Calculated properties

* amorphous form of InGaZnO₄, O atom (bonded to 2 In, 1 Ga and 1 Zn at 1.86 to 2.29 Å), pristine structure from quench run 1: LAK on r2SCAN geometries (remark: such values missed their lab check; a learned potential made the glass) nuclear quadrupole coupling constant C_Q of ¹⁷O -1.99 MHz